Computed values

- Sc3Co2ZnIn3 [No. 189], gap: HSE06, wavelength: 248, period: 100, width: 30, height: 150: Meep, on r2SCAN WGP ER (λ = 248 nm) 24.7 dB, transmittance of the wire-grid polariser at a wavelength of 248 nm 48 %
- Ba2SnIrO6 [No. 225]: Meep, on r2SCAN WGP ER (λ = 248 nm) 12.8 dB, transmittance of the wire-grid polariser at a wavelength of 248 nm 64 %
- monoclinic CaC2-III: Meep, on r2SCAN with the gap of HSE06 WGP ER (λ = 248 nm) 7.4 dB, transmittance of the wire-grid polariser at a wavelength of 248 nm 76 %
- rock salt NbC [No. 225]: Meep, on r2SCAN+rVV10 WGP ER (λ = 248 nm) 35.4 dB, transmittance of the wire-grid polariser at a wavelength of 248 nm 45 %
- Ir2Si [No. 62], gap: HSE06, wavelength: 248, period: 100, width: 30, height: 150: Meep, on PBEsol WGP ER (λ = 248 nm) 35.1 dB, transmittance of the wire-grid polariser at a wavelength of 248 nm 44 %
- Sc2Mg3 [I4/mmm]: Meep, on r2SCAN+rVV10 WGP ER (λ = 248 nm) 21.7 dB, transmittance of the wire-grid polariser at a wavelength of 248 nm 47 %
- K2Zn3S4 [P2/c]: Meep, on r2SCAN with the gap of HSE06 WGP ER (λ = 248 nm) 8.3 dB, transmittance of the wire-grid polariser at a wavelength of 248 nm 73 %
- Fe4GeAs3 [R3]: Meep, on r2SCAN WGP ER (λ = 248 nm) 30.1 dB, transmittance of the wire-grid polariser at a wavelength of 248 nm 49 %